crystal, space group, system, theory, remark, result
Nb3SiC, Cmcm, -, "r²SCAN+rVV10, for the best-conducting or the mean polarisation", above a zero of ε1 at 1.18 eV that is too damped to count, lowest plasmon energy ħω_p (highest-conductivity or averaged polarization) 20.38 eV
PrAgSb2, P4/nmm, -, r²SCAN, -, average interband ε_2 from 800 to 2500 nm 15.9; mean absorption cross section per unit volume of a small sphere in water at wavelengths from 700 to 1350 nm 6.7 μm² per μm³; mean absorption cross section per unit volume of a small sphere in water at wavelengths from 400 to 700 nm 14.1 μm² per μm³
Ta2CuGa3, P63/mmc, (21-30) surface, r²SCAN, -, surface energy 1.82 J m-2
NbNiAs, "Pnma, #62", -, r²SCAN, -, G-modulus 79 GPa; E 209 GPa